Simulation summary

| formula | space group | system | functional | remark | result |
|---|---|---|---|---|---|
| RhCu5 | - | (010) film, about 7 Å thick, with Ni for the outermost Cu | r²SCAN | doubtful | WF 4.87 eV |
| MnFeAl2 | Cmcm | neutral Al-on-Fe antisite, 32-atom cell | PBEsol | doubtful: the result may have an error that comes from the set-up or the analysis | average nearest-neighbor outward relaxation at the defect site 0.052 Å |